First-principles data

Task: estimate the r²SCAN-D4/SMD//B3LYP-D4 with no outer waters result for the aqueous conversion of [Cu(C3H4N2)2(H2O)4]²⁺ (octahedral, doublet, ligand bound by 2 ring N, protonated at ring N ×2) to [Cu(C3H4N2)2(H2O)3]²⁺ (square pyramidal, doublet, ligand bound by 2 ring N, protonated at ring N ×2) (balanced by liquid water; ligand, in any protonation state: imidazole) (remark: not checked against measurements).
Answer: standard free energy change ΔG° at 25 °C -0.4 kJ mol⁻¹

Task: estimate the PBE0-D3(BJ)/SMD//B3LYP-D4 with no outer waters result for the aqueous conversion of [Zn(H2PO2)(H2O)5]⁺ (octahedral, singlet, ligand bound by 1 O) to [Zn(H2PO2)(H2O)4]⁺ (trigonal bipyramidal, singlet, ligand bound by 1 O) (balanced by liquid water; ligand, in any protonation state: hypophosphite) (remark: not checked against measurements).
Answer: standard free energy change ΔG° at 25 °C 5.3 kJ mol⁻¹

Task: estimate the PBE0-D3(BJ)/SMD//B3LYP-D4 with no outer waters result for the aqueous conversion of [Ge(C4H4O6)(OH)2(H2O)] (trigonal bipyramidal, singlet, ligand bound by 1 alcohol O and 1 carboxyl O, protonated at alcohol O and carboxyl O) to [Ge(C4H5O6)(OH)3] (tetrahedral, singlet, ligand bound by 1 alcohol O, protonated at alcohol O and carboxyl O ×2) (balanced by liquid water; ligand, in any protonation state: L-tartrate) (remark: not checked against measurements).
Answer: standard free energy change ΔG° at 25 °C 11.4 kJ mol⁻¹

Task: estimate the r²SCAN-D4/SMD//B3LYP-D4 with no outer waters result for the aqueous conversion of [Zn(NO3)2(H2O)4] (octahedral, singlet, ligand bound by 2 O) to [Zn(NO3)2(H2O)3] (octahedral, singlet, ligand bound by 3 O) (balanced by liquid water; ligand, in any protonation state: nitrate) (remark: not checked against measurements).
Answer: standard free energy change ΔG° at 25 °C 2.4 kJ mol⁻¹

Q: What does r²SCAN-D4/SMD//B3LYP-D4 with no outer waters give for the aqueous conversion of [Fe(H3SiO4)2(H2O)4]⁺ (octahedral, sextet, ligand bound by 2 O, protonated at O ×6) to [Fe(H3SiO4)2(H2O)3]⁺ (trigonal bipyramidal, sextet, ligand bound by 2 O, protonated at O ×6) (balanced by liquid water; ligand, in any protonation state: silicate) (remark: not checked against measurements)?
A: The standard free energy change ΔG° at 25 °C is 5.2 kJ mol⁻¹.

Task: estimate the PBE0-D3(BJ)/SMD//B3LYP-D4 with no outer waters result for the aqueous conversion of [Zn(NCS)(H2O)5]⁺ (octahedral, singlet, ligand bound by 1 N) to [Zn(NCS)(H2O)3]⁺ (tetrahedral, singlet, ligand bound by 1 N) (balanced by liquid water; ligand, in any protonation state: thiocyanate) (remark: not checked against measurements).
Answer: standard free energy change ΔG° at 25 °C 5.7 kJ mol⁻¹

Task: estimate the PBE0-D3(BJ)/SMD//B3LYP-D4 with no outer waters result for the aqueous conversion of [In(C4H13N3)(H2O)3]³⁺ (distorted octahedral, singlet, ligand bound by 3 amine N) to [In(C4H14N3)(OH)(H2O)3]³⁺ (octahedral, singlet, ligand bound by 2 amine N, protonated at amine N) (balanced by liquid water; ligand, in any protonation state: diethylenetriamine) (remark: not checked against measurements).
Answer: standard free energy change ΔG° at 25 °C 3.3 kJ mol⁻¹

Task: estimate the ωB97M-V/SMD//B3LYP-D4 with no outer waters result for the aqueous conversion of [Hf(C2H3O2)2(OH)2(H2O)2] (pentagonal bipyramidal, singlet, ligand bound by 3 carboxyl O) to [Hf(C2H3O2)2(OH)2(H2O)] (pentagonal bipyramidal, singlet, ligand bound by 4 carboxyl O) (balanced by liquid water; ligand, in any protonation state: acetate) (remark: not checked against measurements).
Answer: standard free energy change ΔG° at 25 °C 2.1 kJ mol⁻¹